Simulation summary

Compound; Symmetry; System; measured; Method; Result
cubic BiZnBaNa; F-43m, #216; constrained to the NaBaHgBi lattice; -; PBEsol; calculated minimum direct band gap 0.659 eV
NaBa2O6At; Fm-3m; -; -; WC; calculated minimum direct band gap 1.353 eV
monoclinic C13H10N4O5; C2, #5; -; -; RS-DDH; calculated minimum direct band gap 4.183 eV
tetragonal MgCa2Si2O7; P-421m, #113; -; -; HSE06; calculated minimum direct band gap 6.745 eV
CCl2F3I; Cmce; -; -; r2SCAN+D3(BJ); calculated minimum direct band gap 2.471 eV
Cs2InH5; P4/mmm; +2% uniaxial strain along [110]; -; LDA; calculated minimum direct band gap 1.690 eV
orthorhombic Sr3BaO8; Fmmm, #69; [001] axis strained uniaxially by -2%; -; evGW0@PBEsol; calculated minimum direct band gap 5.235 eV
monoclinic Si5Ge3Sn2; Cm, #8; -; -; HSE06@PBE; calculated minimum direct band gap 0.882 eV
rhombohedral MgCN2; R-3m, #166; -; -; GW (G0W0@PBE); calculated minimum direct band gap 6.551 eV
cotunnite (PbCl2); Pnma, #62; [010]–[100] shear strain: +1.5%; unstrained PbCl2 (orthorhombic, Pnma): band gap 4.86 eV (5 K, from n=1 and n=2 excitons, assumed hydrogenic, exciton series); HSE06; "calculated minimum direct band gap 5.046 eV; hole effective mass (harmonic mean over directions) 1.678 m_e"
trigonal Al4Ga2P3As3; P3m1, #156; -; -; GAM; calculated minimum direct band gap 1.428 eV
rhombohedral MoHgF6; R-3, #148; -; -; HSE06; calculated minimum direct band gap 0.997 eV
monoclinic In8Al2P8BiSb; Pm, #6; +1% isotropic strain within the (010) plane; -; HSE12s; calculated minimum direct band gap 0.404 eV
triclinic BaCaP2Te3Se3; P1, #1; -; -; HSE06+D3; calculated minimum direct band gap 2.052 eV
tetragonal HgLiRbSe2; I-4m2, #119; -; -; r²SCAN; calculated minimum direct band gap 1.167 eV
monoclinic InAg5F8; C2/m, #12; -; -; SOGGA; calculated minimum direct band gap 0.311 eV